Calculated properties

Within r²SCAN, cubic Fe4 Pd1 Zr1 [F-43m] is found to have a lowest Γ-point phonon frequency excluding acoustic modes (imaginary reported as negative) of 121.3 1/cm.